Calculations on monoclinic PuVO$_{5}$ (C2/c, no. 15) with r²SCAN yield a magnetic moment of 0.43 μB per atom.
Calculations on La2Ga3Al3 (P-6m2) with r²SCAN yield an absorption of a small sphere in water (400 to 700 nm) of 13 μm²/μm³ and an absorption of a small sphere in water (700 to 1350 nm) of 3.4 μm²/μm³.
Calculations on monoclinic Ba$_{2}$Pd$_{6}$BiTe (C2/m, no. 12) with r2SCAN+rVV10 yield a formation energy of -0.60 eV per atom.
With r²SCAN, we obtain for Mg6Zn7 (R-3m) a mean Bader basin volume (Mg) of 8.2 Å³ and a mean Bader basin volume (Zn) of 23.0 Å³.